We ran DFT-r2SCAN on F interstitial in amorphous InGaZnO4 (cooling rate 3 K/ps) (fluorine incorporated as fluoride, bridging two zinc atoms at 1.97 and 2.06 Å, defect charge -1) (remark: a learned potential made the glass) and found that its highest harmonic vibrational frequency of the defect atoms (host fixed) is 353 cm⁻¹ and its Bader effective charge of that F is -0.80 e.